Simulation summary

PET-OMat-S (machine-learned potential) predicts that LaRhSiP (P4/nmm) (remark: without LO-TO splitting) has a top optical phonon of 485 cm⁻¹. r²SCAN gives Pd3ZrSr2Sb4 (P-4m2, No. 115) a volume of 24.6 Å³ per atom. HSE06+D3(BJ) predicts that C6N4 (Pm-3m) has a bulk modulus of 416 GPa. N12 gives LiCa2AgCl6 (R3) (at 1.5 GPa) (remark: doubtful) a hole mass (harmonic mean over directions) of 3.528 m_e. PBEsol+D3(BJ) predicts that InAg (R-3m, No. 166) (remark: doubtful: it includes the strain energy of another functional's geometry) has an energy of formation of 0.04 eV per atom. r²SCAN predicts that Al5Cu3NiRu (P4mm, No. 99) has a density of 6.306 g/cm³, a mean distance to the nearest neighbour of 2.534 Å, a lattice constant a of 2.980 Å, a lattice constant c of 14.39 Å and a mean distance from the Ru site to its 14 nearest neighbours of 2.712 Å. MACE-MPA-0 (machine-learned potential) gives GaFe4Hf5 (P4/mmm, No. 123) a volume of 16.1 Å³ per atom. r²SCAN predicts that C5FeS5 (C2/c, No. 15) has a hole mass (harmonic mean over directions) of 2.042 m_e. B3LYP predicts that Sr2MgBi2 (Cmc21) has a calculated smallest direct gap of 1.517 eV. rVV10 gives C6Br4S4 (P2_1/c, No. 14) a mean electron mass of 1.63 electron masses. LDA predicts that In4BP5 (R3m, No. 160) (lattice fixed to that of Ga4BP5) has a calculated band gap of 0.00 eV. GGA-PBEsol gives ZnCo3Y4 (Pmm2, No. 25) (-0.5% biaxial strain parallel to (010)) a longest distance from Y to its first shell of neighbours of 3.140 Å and a strain normal to the (010) plane of 0.632 %. BEEF-vdW predicts that Ti2Cu3Ru (Cmmm) has a density of states within about 0.2 eV of the Fermi level of 0.968 states/eV per atom. SG4 predicts that Sc4La4Ge4CN (Cmmm, No. 65) (+2.4% [100] uniaxial strain) has a density of states within about 0.4 eV of the Fermi level of 0.511 states/eV per atom. PBEsol+DMFT predicts that Ni2CoFeMn2 (P3m1, No. 156) has a largest lasting moment of a d shell in the paramagnet of 3.471 μB and a largest instantaneous moment of a d shell of 3.642 μB. rMS-RPBEl gives FePdCl4 (I-4, No. 82) (magnetic configuration: parallel) a largest spin moment on one atom of 3.505 μB.